Calculated properties

Task: estimate the DFT (PBEsol) result for the band of the O-H stretch of hydrogen-bonded OH bonded to Si (the lower in wavenumber of 2 such; one mode per cell) at the reacting site before the step O-H* + (O)2Hf(C5H5)(NMe2)* → (O)3Hf(C5H5)* + HNMe2 (earlier: HfCp(NMe2)3 binds at O-H and loses NMe2 as HNMe2, then the grafted group loses NMe2 as HNMe2 to another O-H) on amorphous SiO2 surface with 4.1 OH groups per nm² (1.5 nm² cell) (remark: one small patch, and a learned potential made the glass).
Answer: mean internuclear distance r of the bonds taking part in the stretch 1.003 Å

Task: estimate the r²SCAN+rVV10 result for the band of the Si-N stretch of NH bonded to Ru and Si (one mode per cell) at the reacting site after the step N-H* + Ru(EtCp)(dmpd) → N-Ru(EtCp)* + Hdmpd (dmpd = 2,4-dimethylpentadienyl) on β-Si3N4(0001) with surface densities of 6.0 nm⁻² for NH2 and 6.0 nm⁻² for NH (1.5 nm² cell) (remark: the product may have lower forms).
Answer: mean internuclear distance r of the bonds taking part in the stretch 1.702 Å, Cartesian harmonic force constant k coupling the two atoms along their bond 22.0 eV/Å² and contribution of the assigned motion to the band 56 %